{"compound": "hydroxyl-terminated α-Al₂O₃(0001) (bridging OH, 15.3 nm⁻²)", "system": "ordered monolayer of the silanetriol C12H25F3O3Si (O-H* + R-Si(OH)3 → O-Si(OH)2R* + H2O, R = 12,12,12-trifluorododecyl), molecules packed at 3.41 per nm², 2 to a cell", "method": "rev-vdW-DF2", "remark": "this kind of calculation missed its lab check; the silanes aren't cross-linked", "monolayer thickness d between the uppermost atoms of the uncoated substrate and of the molecules, neglecting H [Å]": 12.7}
{"compound": "interstitial H near the interface of amorphous HfO2 on amorphous InGa3Zn2O8", "system": "0.2 Å into the amorphous InGa3Zn2O8 from interface 1, bonded to 1 O at charge +1, bonded to 1 Hf + 1 Zn at charge -1", "method": "HISS", "remark": "one site in one model; one charge is only metastable; the same calculation in HSE06 missed its lab check", "E_t − E_v (+1/0), a-InGa₃Zn₂O₈ [eV]": 6.62, "E_t − E_v (+1/-1), a-InGa₃Zn₂O₈ [eV]": 4.71}
{"compound": "gas-phase dissociative ionization e⁻ + InCl2(NMe3) → InCl(NMe3) + Cl⁺ + 2 e⁻", "method": "B2GP-PLYP-D3(BJ)//ωB97X-D3(BJ)", "remark": "not checked against measurements", "minimum energy thermochemically required for the reaction at 0 K [eV]": 15.19}
{"compound": "a bilayer of α-In2Se3 (fourfold side up) on α-In2Se3 (fourfold side down) sliding from AbBcA BaCcB to AbBcA CbAaC stacking", "system": "sites lettered from the bottom, anions in capitals", "method": "optB86b-vdW", "remark": "not checked against measurements; a layer's own planes slip at some shifts, so it may keep its form only by symmetry; sensitive to the choice of valence shells", "interlayer binding energy E_b [meV/Å^2]": 20.17, "τ_max for interlayer sliding [MPa]": 367}
{"compound": "gas-phase reaction B(NMe2)2 → B(NMe2) + NMe2", "method": "r2SCAN-D4//PBE0-D3(BJ)", "remark": "not checked against measurements", "bond strength as the dissociation enthalpy at T = 298 K [kJ/mol]": 335.5}
{"compound": "fcc Rh(111) / Mo-terminated A15 Mo3Si(001) junction", "system": "stack order bottom → top, 15:4 coincidence-lattice match, strained by at most 1.4%, twist angle 14° between consecutive crystals' close-packed rows", "method": "GGA-PBEsol", "remark": "the same calculation in r2SCAN missed its lab check; an idealized interface", "work of adhesion between the lower Rh and the upper Mo₃Si [J m⁻²]": 5.42}
{"compound": "a-InGaZnO₄ (cooling rate 270 K/ps)", "system": "Ga atom (neighbours O at 1.77, 1.85, 1.89 and 1.91 Å; nearest metal Ga at 2.98 Å; 2.09 Å from the defect) at an O vacancy (charge +2; the missing O was bonded to 1 In and 2 Ga; nearest metals Ga at 1.6 Å, Ga at 2.1 Å, In at 2.3 Å, In at 3.3 Å and Zn at 3.6 Å)", "method": "LAK on r2SCAN geometries", "remark": "such values missed their lab check; a learned potential made the glass; includes a lasting rearrangement of the glass", "gallium-71 quadrupolar coupling C_Q [MHz]": -28.6, "quadrupolar asymmetry parameter η_Q": 0.67}
{"compound": "loss of H⁺ and H₂O from [Pb(C₃H₄N₂)(H₂O)₄]²⁺ to give [Pb(C₃H₄N₂)(OH)(H₂O)₂]⁺ in aqueous solution", "system": "ligand, in any protonation state: pyrazole", "method": "DLPNO-CCSD(T)/CBS//B3LYP-D4 plus ωB97M-V/SMD solvation with no outer waters and a literature proton hydration energy", "remark": "the same calculation in ωB97M-V/SMD missed its lab check; the method's mean absolute error on like measurements is 4.4 log units", "pK_a at 25 °C": 3.9}
{"compound": "bare Mo(110)", "system": "surface Mo atom (bonded to 10 Mo, and to O of the adsorbate; level with the adsorbate-free surface's top heavy atom; one of 2 alike) beside reacted MeOH (split into CH3O (on Mo) and H (on Mo)), coverage 0.89 per nm²", "method": "PBEsol ΔSCF on r2SCAN+rVV10 geometries", "remark": "other products may be lower", "BE(Mo 3d5/2) relative to the Fermi edge with single-line experimental calibration [eV]": 227.81, "ΔE_B(Mo 3d5/2) relative to the substrate line [eV]": -0.09}
{"compound": "polar Pca2₁ phase of HfO₂ with 6.25 cat.% Sc and compensating vacancies on 1.56% of O sites", "system": "(001) film, +3% biaxial strain, one Hf₃₀Sc₂O₆₃ SQS", "method": "r2SCAN+rVV10", "crystallographic density [g/cm3]": 9.679, "effective polar phonon frequency [cm^-1]": 273}
{"compound": "Gd-doped wurtzite AlN with Gd on 41.7% of cation sites", "system": "zero stress, one Al₂₈Gd₂₀N₄₈ SQS supercell, best unconstrained minimum-energy path found for switching 48 f.u.", "method": "GGA-PBEsol", "remark": "not checked against measurements", "polarization switching barrier [meV per formula unit]": 33.3}
{"compound": "amorphous In-Ga-Zn oxide (In:Ga:Zn = 2:3:1)", "system": "O atom (bonded to 1 In and 2 Ga; 2.35 Å from the defect) at an O vacancy holding one H (charge -1; as H on metal; the missing O was bonded to 1 In and 2 Ga; nearest metals Ga at 1.6 Å, Ga at 2.2 Å, In at 2.5 Å, Ga at 2.7 Å and Ga at 3.5 Å)", "method": "r²SCAN", "remark": "not checked against measurements; a learned potential made the glass; it may ionize in a larger cell; metals trap two of the electrons, and in HSE06 such forms are almost never as stable as charge +1; without the cell's charged background, about 0.2 eV higher per unit of positive charge; with the core hole its sign may differ", "initial-state ΔBE(O 1s) vs. the O mean in the defect-free film [eV]": 0.21, "change in the atom's initial-state O 1s binding energy on introducing the defect [eV]": 0.14}
{"compound": "freestanding (011)-oriented Hf₀.₅Zr₀.₅O₂ thin film 8 cation layers thick, cut from the ferroelectric orthorhombic Pca2_1 phase", "system": "[001] polar axis, alternating Hf/Zr cation planes, OH⁻ adsorption on the positive face and H⁺ adsorption on the negative face, 3 of each per 75 Å² (1×2) cell", "method": "r2SCAN+rVV10", "remark": "not checked against measurements; it may have no barrier to the lower form; only metastable", "layer-averaged bond length for cation layer 7 (layer 1 at the positive polar face) [Å]": 2.135, "layer-averaged bond length for cation layer 8 (layer 1 at the positive polar face) [Å]": 2.046}
{"compound": "freestanding (001)-oriented HfO₂ thin film 12 cation layers thick, cut from the ferroelectric orthorhombic Pca2_1 phase", "system": "P along c, 1 F⁻ adsorbed on the P+ surface and 1 F substituting for O on the P− surface per 26 Å²", "method": "r2SCAN on r2SCAN+rVV10 geometries", "remark": "not checked against measurements", "surface energy σ (mean of both faces, relative to the crystal and free HF and H2O at 0 K) [J m⁻²]": 1.2, "ΔE vs. bulk m-phase (P21/c) and free HF and H₂O at 0 K [meV per cation]": 220.4, "energy of the parent bulk crystal relative to the bulk monoclinic (P21/c) phase [meV per cation]": 61.7, "difference in vacuum energy level, positively poled face minus negatively poled face [eV]": -0.40}
{"compound": "wurtzite GaN", "space_group": "P63mc", "system": "Ge on N's site, in its lowest form at each charge", "method": "HSE", "remark": "not checked against measurements", "defect level E(0/-1) − E_v, hydrostatic strain with ΔV/V₀ = -1.5% [eV]": 1.926, "defect level E(0/-1) − E_v, hydrostatic strain with ΔV/V₀ = +1.5% [eV]": 1.877, "thermodynamic transition level ε(0/-1) relative to the valence band maximum under -2% biaxial strain in the (001) plane [eV]": 1.982, "thermodynamic transition level ε(0/-1) relative to the valence band maximum under +2% biaxial strain in the (001) plane [eV]": 1.835, "Fermi level above E_V at which the stable charge state changes between 0 and -1, for the lowest-energy defect orientation at -1% strain under uniaxial stress along [100] [eV]": 1.932, "Fermi level above E_V at which the stable charge state changes between 0 and -1, for the lowest-energy defect orientation at +1% strain under uniaxial stress along [100] [eV]": 1.895}
{"compound": "gas-phase ion-pair formation e⁻ + SiCl(OMe) → SiCl⁺ + OCH3⁻ + e⁻", "method": "PBE0-D3(BJ)//ωB97X-D3(BJ)", "remark": "not checked against measurements", "minimum energy thermochemically required for the reaction at 0 K [eV]": 10.63}
{"compound": "Hf₀.₅Zr₀.₅O₂ in the polar orthorhombic Pca2_1 structure with La replacing 3.12% and Al replacing 3.12% of the cations, charge-balanced by vacancies on 1.56% of the O sites", "system": "at zero stress, one Hf₁₅Zr₁₅LaAlO₆₃ SQS realization, spatially uniform switching, roles of polar and spacer layers exchanged", "method": "HSE06 on r2SCAN+rVV10 geometries", "remark": "not checked against measurements; the band's highest image may be no saddle; may be too low, as this method's own top may lie elsewhere; another path to the same state is lower", "polarization switching barrier [meV per formula unit]": 35.2}
{"compound": "surface Pd vacancy on Pd-terminated Pd₂Si(112̄0) (Fe₂P structure)", "system": "ideal bulk truncation, energetically most favorable termination", "method": "GGA-PBEsol", "remark": "the same calculation in r2SCAN missed its lab check on pure metals' adatoms; this ideal face wouldn't be stable in equilibrium; the crystal distorts easily, so it may depend on the cell", "barrier height for migration along the [001] direction [eV]": 1.39}
{"compound": "BPSG (Si₂₈B₆P₄O₇₅ model, Si:B:P = 14:3:2)", "system": "one HCl molecule, at the bottleneck window of one cell, a ring made up of 5 Si, 1 B, 1 P and 7 O, centered 2.17 Å from the nearest atom of the guest-free glass, shortest contact r(H···O) = 1.82 Å", "method": "transition-state theory on r2SCAN+rVV10", "remark": "not checked against measurements; the glass is a bond-switching model; for the intact gas, which may also react with the glass; uncertain by an order of magnitude or more; a real film may be far more permeable", "cell-specific log10 permeability (mol/(m s Pa), dilute gas, T = 200 °C)": -26.1, "cell-specific log10 permeability (mol/(m s Pa), dilute gas, T = 400 °C)": -22.9, "cell-specific log10 permeability (mol/(m s Pa), dilute gas, T = 900 °C)": -19.6}
{"compound": "the gas-phase dissociative ionization e⁻ + n-C5H12 → nBu + CH3⁺ + 2 e⁻", "system": "parent molecule: pentane", "method": "B2GP-PLYP-D3(BJ)//ωB97X-D3(BJ)", "remark": "this method's mean absolute error is over its lab check's limit", "minimum energy thermochemically required for the reaction at 0 K [eV]": 13.44}
{"compound": "Si(100)-(2×1), with one OH and one H on each dimer, and every OH on the same side of the row", "system": "reaction O-H* + SiH3(NiPr2) → O-SiH3* + HNiPr2 (first ligand exchange), 1.18 nm² cell", "method": "transition-state theory on HSE06-D3(BJ)//r2SCAN+rVV10 with a CCSD(T) cluster correction", "remark": "r2SCAN+rVV10 missed its lab check on barriers", "log10 surface reaction rate constant (s⁻¹, from the adsorbed state, 100 °C)": 6.3, "log10 surface reaction rate constant (s⁻¹, from the adsorbed state, 200 °C)": 7.6, "log10 surface reaction rate constant (s⁻¹, from the adsorbed state, 300 °C)": 8.4, "log10 surface reaction rate constant (s⁻¹, from the adsorbed state, 400 °C)": 8.9}
{"compound": "amorphous multicomponent oxide with In, Ga and Zn cations in a mole ratio of 2:1:3", "system": "O atom (bonded to 2 In and 1 Ga at 1.85 to 2.14 Å), no defects, quench #2", "method": "HSE06 on r2SCAN geometries", "remark": "such values missed their lab check; a learned potential made the glass", "¹⁷O NMR quadrupolar coupling parameter C_Q [MHz]": 4.71}
{"compound": "gas-phase reaction SeH(OiPr) → Se + iPrOH", "method": "ωB97M-V//PBE0-D3(BJ)", "remark": "not checked against measurements; the products need a change of spin", "one-step activation enthalpy at 298 K [kJ/mol]": 165.7, "one-step activation free energy at 298 K and 1 bar [kJ/mol]": 167, "one-step activation free energy at 500 K and 1 bar [kJ/mol]": 167, "one-step activation free energy at 700 K and 1 bar [kJ/mol]": 168}
{"compound": "Y₃AlC₃", "space_group": "Pmma", "system": "r2SCAN cell and atomic positions, with c > a > b", "method": "r²SCAN", "remark": "without dispersion, so weakly bound layers or chains may lie too far apart", "a-axis ρ₀λ figure of merit in the constant-mean-free-path approximation [×10⁻¹⁶ Ω m²]": 20.3, "(ρ₀λ)_b, constant mean free path [×10⁻¹⁶ Ω m²]": 19.5, "product of bulk resistivity and electron mean free path for current along c, with constant mean free path [×10⁻¹⁶ Ω m²]": 45.8, "ρλ (constant λ, from direction-averaged σ) [×10⁻¹⁶ Ω m²]": 24.5}
{"compound": "BaGa2H2", "space_group": "P-3m1", "system": "r2SCAN structure", "method": "HSE", "remark": "its Fermi surface is small, so slight doping could change this greatly", "Sharvin conductance per unit area through the (0001) plane [×10¹⁵ S/m²]": 0.0243, "Sharvin conductance per unit area through the (101̄0) plane [×10¹⁵ S/m²]": 0.0306, "Sharvin conductance per unit area through the (112̄0) plane [×10¹⁵ S/m²]": 0.0303, "Sharvin conductance per unit area through the (101̄1) plane [×10¹⁵ S/m²]": 0.0281}
{"compound": "polar orthorhombic (Pca21) ZrO2 with Y on 3.12% of the cation sites and Ta on 3.12% of the cation sites", "system": "stress-free, one quasi-random Zr30YTaO64 cell", "method": "r²SCAN", "mean static dielectric constant at fixed strain": 26.1, "ε_aa(0) at fixed strain, a being the long axis": 22.0, "b-axis static k value at fixed strain": 28.4, "static dielectric constant parallel to the polarization axis c at constant strain": 27.8}
{"compound": "saddle point for gas-phase formation of W(SiF₃)F₅ from WF₆ and SiF₂ by insertion", "system": "singlet PES", "method": "ωB97X-V", "modulus of the imaginary frequency ω‡ [cm^-1]": 192, "Hirshfeld partial charge summed over the first reactant's atoms [e]": 0.03}
{"compound": "gaseous SbI2", "system": "name: antimony diiodide", "method": "binary-encounter-Bethe (BEB) theory on Hartree-Fock orbitals with an ωB97M-V threshold", "remark": "not checked against measurements", "rate coefficient for ionization by electron impact (Maxwell–Boltzmann distribution, k_BT_e = 2 eV) [m³/s]": 1e-15, "rate coefficient for ionization by electron impact (Maxwell–Boltzmann distribution, k_BT_e = 3 eV) [m³/s]": 6.8e-15, "rate coefficient for ionization by electron impact (Maxwell–Boltzmann distribution, k_BT_e = 5 eV) [m³/s]": 3.5e-14, "rate coefficient for ionization by electron impact (Maxwell–Boltzmann distribution, k_BT_e = 10 eV) [m³/s]": 1.4e-13}
{"compound": "Si₃₂C₁₆O₄₈H₃₂ model of organosilicate glass (SiCOH) in which one bridge in four is CH₂", "system": "one H2O molecule, at rest in the lowest-energy site of one cell, centered 2.35 Å from the nearest atom of the pristine glass, shortest contact H–O 2.20 Å", "method": "r2SCAN+rVV10", "remark": "the glass is a bond-switching model", "net molecular charge (Bader) [e]": 0.00, "maximum intramolecular bond length d_max [Å]": 0.969, "maximum displacement magnitude among the glass matrix atoms [Å]": 0.10, "strain energy stored in the glass [eV]": 0.04}
{"compound": "aqueous-phase reaction of HF₂⁻ with Si(OH)₂F-SiH₃ (Si cluster model) that breaks the Si-Si bond", "system": "extra explicit waters: 3, etchant: 1 M, mechanism: associative", "method": "ωB97M-V/SMD//B3LYP-D4", "remark": "this method missed its lab check", "Gibbs free energy barrier at 25 °C (largest rise from the reactants or any preceding minimum) [kJ/mol]": 62.3, "per-bond log10 TST rate (rate in s⁻¹) for 1 M etchant at T = 25 °C": 1.9, "log_10 of the per-bond second-order Eyring rate constant (M⁻¹ s⁻¹) at 25 °C in the dilute limit": 1.9}
{"compound": "pair of neutral Ar and Ge atoms in vacuum", "system": "lowest electronic state found, head-on collision, vs. center-of-mass energy", "method": "scalar-relativistic PBE0", "remark": "not checked against measurements", "minimum approach distance at an energy of 1 eV [Å]": 2.153, "minimum approach distance at an energy of 3 eV [Å]": 1.884, "minimum approach distance at an energy of 10 eV [Å]": 1.577, "minimum approach distance at an energy of 30 eV [Å]": 1.302, "minimum approach distance at an energy of 100 eV [Å]": 1.000, "minimum approach distance at an energy of 300 eV [Å]": 0.736}
{"compound": "gas-phase reaction SbH2(OMe) → SbH3 + HCHO", "method": "PBE0-D3(BJ)", "remark": "not checked against measurements", "one-step activation enthalpy at 298 K [kJ/mol]": 228.3, "single-step entropy of activation, ΔS‡, at 298 K and 1 bar [J/(mol K)]": -3}